HSE gives hexagonal NaFeN (P63mc, #186) a calculated least direct gap of 2.78 eV.